DFT results

r²SCAN+rVV10 predicts that the (010) facet of MgHg2Te3 (magnesium mercury telluride) (Cmc21, No. 36) (terminated by MgHg2Te3 over MgHg2Te3, from the bulk band edges) has a VBM depth below vacuum of 5.4 eV.